manganese phosphorus trisulfide in C2/m, no. 12 (-4.5% [100] uniaxial strain, lateral dimensions fixed) was studied in rev-vdW-DF2, where its magnetic moment equals 0.00 μB/atom.

Within r2SCAN, Fe₃NiTi₂O₈ in C2/c, no. 15 is found to have a magnetic moment of 0.14 μB/atom.